We ran WC on Br<sub>2</sub>ClTl<sub>3</sub> (space group P-6m2) and found that its conduction-band effective mass is 0.28 m_e.
When ScBiO3 (space group R3c) is calculated with PW91, the conduction-band effective mass is 0.72 m_e.
We ran GFN1-xTB (tight binding) on C<sub>5</sub>PbSi<sub>4</sub> (space group I-4) and found that its conduction-band effective mass is 0.41 m_e.
When CdGe<sub>2</sub>O<sub>7</sub>Sn (space group C2) (+2% uniaxial strain along [100], other dimensions held) is calculated with LAK, the conduction-band effective mass is 0.27 m_e.
We ran GGA-PBEsol on Cu<sub>4</sub>Ga<sub>3</sub>InO<sub>8</sub> (space group P-3m1) (+1% biaxial strain in the (10-10) plane) and found that its conduction-band effective mass is 0.51 m_e.
We ran LDA on MnS (space group Cmc21) (-0.75% uniaxial strain along [100]) (remark: doubtful) and found that its conduction-band effective mass is 1.22 m_e.
When InNbO4 (space group P-4m2) (at 2 GPa) is calculated with GGA-PBEsol (remark: doubtful), the conduction-band effective mass is 0.67 m_e.
When InN<sub>4</sub>Sc<sub>3</sub> (space group C2/m) (-1.5% biaxial strain in the (001) plane, other dimensions held) is calculated with GGA-PBE, the conduction-band effective mass is 0.46 m_e.
We ran GGA-PBE on Ge<sub>5</sub>N<sub>8</sub>Si (space group R-3m) and found that its conduction-band effective mass is 0.32 m_e.
We ran GGA-PBE on wolframite-type ScTaO4 (space group P2/c) (+3% uniaxial strain along [001]) (remark: doubtful) and found that its conduction-band effective mass is 1.82 m_e.
When GaAlAsSb (space group R3m) is calculated with r²SCAN, the conduction-band effective mass is 0.10 m_e.
When BaZrO3 (space group I4/mcm) (-1.5% uniaxial strain along [001]) is calculated with GGA-PBEsol, the conduction-band effective mass is 0.49 m_e.
We ran optB88-vdW on O<sub>6</sub>PbSnTi<sub>2</sub> (space group P4/mmm) (remark: doubtful) and found that its conduction-band effective mass is 0.69 m_e.
When CdHgZnTe3 (space group Imm2) is calculated with revPBE (remark: doubtful: the gap is so narrow that the bands may be inverted), the conduction-band effective mass is 0.03 m_e.
We ran PBE+D3(BJ) on O<sub>4</sub>SiSn (space group F222) (-2% biaxial strain in the (001) plane) and found that its conduction-band effective mass is 0.61 m_e.
When a sheet of CdI<sub>2</sub> is calculated with PBE+D3(BJ), the conduction-band effective mass is 0.70 m_e.
We ran GGA-PBE on BaHf<sub>2</sub>O<sub>6</sub>Sr (space group P4/mmm) (at 9 GPa) and found that its conduction-band effective mass is 0.46 m_e.
When Al<sub>3</sub>AsPSb (space group P3m1) is calculated with GGA-PBE (remark: doubtful), the conduction-band effective mass is 0.14 m_e.
When Al<sub>2</sub>As<sub>3</sub>Ga<sub>2</sub>P (space group P-4m2) is calculated with LDA, the conduction-band effective mass is 0.09 m_e.
When AlGaSb<sub>2</sub> (space group Cm) is calculated with RPBE+D3, the conduction-band effective mass is 0.06 m_e.
We ran GGA-PBE on CsRbGe2Br6 (space group P4/mmm) and found that its conduction-band effective mass is 0.14 m_e.
When BaHf<sub>4</sub>O<sub>12</sub>PbSr<sub>2</sub> (space group I4/mmm) (+0.5% biaxial strain in the (001) plane) is calculated with GGA-PBEsol, the conduction-band effective mass is 0.76 m_e.
When AlLaO<sub>6</sub>PbTi (space group P4<sub>2</sub>/mmc) (-1% biaxial strain in the (001) plane) is calculated with mBJ (remark: doubtful: the result may have an error that comes from the set-up or the analysis), the conduction-band effective mass is 1.81 m_e.
When Ge<sub>3</sub>O<sub>8</sub>Sn<sub>5</sub> (space group Imm2) (+2.25% biaxial strain in the (001) plane) is calculated with rVV10, the conduction-band effective mass is 0.30 m_e.
We ran GGA-PBE on Pb<sub>3</sub>SnTe<sub>4</sub> (space group P4/mmm) (+2.4% biaxial strain in the (001) plane) and found that its conduction-band effective mass is 0.14 m_e.
We ran GGA-PBE on CO<sub>6</sub>Si<sub>2</sub> (space group C222) and found that its conduction-band effective mass is 0.55 m_e.
We ran r²SCAN on CaO<sub>6</sub>Sn<sub>2</sub>Sr (space group P4/mmm) and found that its conduction-band effective mass is 0.24 m_e.
When AlBNP (space group P3m1) (-2% biaxial strain in the (0001) plane) is calculated with GGA-PBEsol, the conduction-band effective mass is 0.41 m_e.
When O<sub>3</sub>SiZn (space group R32) is calculated with GGA-PBEsol, the conduction-band effective mass is 0.32 m_e.
When Lu<sub>2</sub>O<sub>7</sub>Si<sub>2</sub> (space group Fd-3m) (+1% uniaxial strain along [110]) is calculated with MS2 (remark: doubtful: the k-points may have missed a band edge, or a crossing of bands), the conduction-band effective mass is 1.77 m_e.
We ran r²SCAN on marcasite-type FeP2 (space group Pnnm) (remark: doubtful) and found that its conduction-band effective mass is 1.08 m_e.
When MgO<sub>2</sub>Zn (space group R3m) is calculated with PBEsol+D3(BJ), the conduction-band effective mass is 0.24 m_e.